LiNb15N16 (Fmm2), dilute Li solute; r2SCAN; dopant solution energy -0.80 eV; dopant solution enthalpy ΔH_sol at the solid solubility limit 0.97 eV; change in supercell volume induced by a single dopant atom -2.9 Å^3; Eb (solute–vacancy) 0.15 eV
trigonal CrNi15Si24 (#156), Cr at infinite dilution; r2SCAN; dopant solution energy 0.99 eV; dopant solution enthalpy ΔH_sol at the solid solubility limit 1.59 eV; change in supercell volume induced by a single dopant atom 6.6 Å^3; Eb (solute–vacancy) -0.01 eV
cubic W7Mo24Zn (#225), Zn at infinite dilution; r2SCAN; dopant solution energy 0.56 eV; dopant solution enthalpy ΔH_sol at the solid solubility limit 0.66 eV; change in supercell volume induced by a single dopant atom -2.0 Å^3; Eb (solute–vacancy) 0.22 eV
cubic AlTi15N16 (#229), Al at infinite dilution; r2SCAN; dopant solution energy -1.26 eV; dopant solution enthalpy ΔH_sol at the solid solubility limit 0.97 eV; change in supercell volume induced by a single dopant atom -2.0 Å^3; Eb (solute–vacancy) -0.09 eV
monoclinic Zr15GaSi16 (#5), Ga at infinite dilution; LDA (remark: with the Ga on Si); dopant solution energy -0.98 eV; dopant solution enthalpy ΔH_sol at the solid solubility limit -0.15 eV; change in supercell volume induced by a single dopant atom 2.4 Å^3; Eb (solute–vacancy) -0.27 eV
orthorhombic SrY15Si16 (#35), Sr at infinite dilution; r2SCAN; dopant solution energy -0.26 eV; dopant solution enthalpy ΔH_sol at the solid solubility limit 0.64 eV; change in supercell volume induced by a single dopant atom 9.2 Å^3; Eb (solute–vacancy) 0.19 eV
W15MnB16 (C2), dilute Mn solute; r2SCAN; dopant solution energy -0.61 eV; dopant solution enthalpy ΔH_sol at the solid solubility limit 0.09 eV; change in supercell volume induced by a single dopant atom -2.2 Å^3; Eb (solute–vacancy) -0.28 eV
orthorhombic Y15AuSi16 (#35), Au at infinite dilution; r2SCAN (remark: with the Au on Si); dopant solution energy -1.17 eV; dopant solution enthalpy ΔH_sol at the solid solubility limit 0.31 eV; change in supercell volume induced by a single dopant atom 8.1 Å^3; Eb (solute–vacancy) -0.08 eV
W7Mo24Fe (Fm-3m), dilute Fe solute; r2SCAN; dopant solution energy 0.60 eV; dopant solution enthalpy ΔH_sol at the solid solubility limit 0.60 eV; change in supercell volume induced by a single dopant atom -3.1 Å^3; Eb (solute–vacancy) 0.06 eV
cubic W31Sn (#225), Sn at infinite dilution; r2SCAN; dopant solution energy 1.79 eV; dopant solution enthalpy ΔH_sol at the solid solubility limit 1.79 eV; change in supercell volume induced by a single dopant atom 3.5 Å^3; Eb (solute–vacancy) 0.87 eV
monoclinic LaV47N24 (#8), La at infinite dilution; r2SCAN; dopant solution energy 4.65 eV; dopant solution enthalpy ΔH_sol at the solid solubility limit 5.14 eV; change in supercell volume induced by a single dopant atom 16.3 Å^3; Eb (solute–vacancy) 1.64 eV
triclinic Nb48Si15P (#1), P at infinite dilution; r2SCAN; dopant solution energy -3.04 eV; dopant solution enthalpy ΔH_sol at the solid solubility limit -0.13 eV; change in supercell volume induced by a single dopant atom -2.3 Å^3; Eb (solute–vacancy) 0.05 eV
trigonal W5FeB18 (#156), Fe at infinite dilution; r2SCAN; dopant solution energy 1.24 eV; dopant solution enthalpy ΔH_sol at the solid solubility limit 1.77 eV; change in supercell volume induced by a single dopant atom -1.3 Å^3
monoclinic CaNb15C8 (#8), Ca at infinite dilution; r2SCAN; dopant solution energy 2.81 eV; dopant solution enthalpy ΔH_sol at the solid solubility limit 2.81 eV; change in supercell volume induced by a single dopant atom 6.2 Å^3; Eb (solute–vacancy) 0.93 eV
trigonal Sc15MnC8 (#156), Mn at infinite dilution; r2SCAN; dopant solution energy 0.74 eV; dopant solution enthalpy ΔH_sol at the solid solubility limit 0.82 eV; change in supercell volume induced by a single dopant atom -6.8 Å^3; Eb (solute–vacancy) 0.13 eV
monoclinic Sc15CoGe32 (#8), Co at infinite dilution; r2SCAN (remark: with the Co on Ge); dopant solution energy 1.10 eV; dopant solution enthalpy ΔH_sol at the solid solubility limit 1.42 eV; change in supercell volume induced by a single dopant atom -1.9 Å^3; Eb (solute–vacancy) 0.84 eV
La27Pt17Cu (P1), dilute Cu solute; r2SCAN; dopant solution energy 0.03 eV; dopant solution enthalpy ΔH_sol at the solid solubility limit 0.23 eV; change in supercell volume induced by a single dopant atom -0.5 Å^3; Eb (solute–vacancy) -0.06 eV
MnCu47Sn16 (Cm), dilute Mn solute; r2SCAN; dopant solution energy 0.02 eV; dopant solution enthalpy ΔH_sol at the solid solubility limit 0.28 eV; change in supercell volume induced by a single dopant atom 3.6 Å^3; Eb (solute–vacancy) 0.02 eV
Ti7PtAl24 (P4/mmm), dilute Pt solute; r2SCAN; dopant solution energy -1.61 eV; dopant solution enthalpy ΔH_sol at the solid solubility limit 1.11 eV; change in supercell volume induced by a single dopant atom -2.8 Å^3
triclinic Ag40Au15Al (#1), Al at infinite dilution; PBEsol (remark: with the Al on Ag); dopant solution energy -0.75 eV; dopant solution enthalpy ΔH_sol at the solid solubility limit 0.15 eV; change in supercell volume induced by a single dopant atom -2.3 Å^3; Eb (solute–vacancy) 0.07 eV
Nb7Ga24Pb (P4/mmm), dilute Pb solute; r2SCAN (remark: with the Pb on Ga); dopant solution energy 1.96 eV; dopant solution enthalpy ΔH_sol at the solid solubility limit 1.96 eV; change in supercell volume induced by a single dopant atom 11.2 Å^3; Eb (solute–vacancy) 0.66 eV
triclinic Zr48CoSi15 (#1), Co at infinite dilution; r2SCAN; dopant solution energy 0.06 eV; dopant solution enthalpy ΔH_sol at the solid solubility limit 0.69 eV; change in supercell volume induced by a single dopant atom -2.4 Å^3; Eb (solute–vacancy) 0.18 eV
monoclinic Ti16CoSi31 (#5), Co at infinite dilution; r2SCAN (remark: with the Co on Ti); dopant solution energy 0.48 eV; dopant solution enthalpy ΔH_sol at the solid solubility limit 1.69 eV; change in supercell volume induced by a single dopant atom -7.6 Å^3; Eb (solute–vacancy) 0.59 eV
monoclinic Pt11GaGe24 (#10), Ga at infinite dilution; r2SCAN (remark: with the Ga on Ge); dopant solution energy -0.06 eV; dopant solution enthalpy ΔH_sol at the solid solubility limit 0.37 eV; change in supercell volume induced by a single dopant atom 0.9 Å^3; Eb (solute–vacancy) 0.38 eV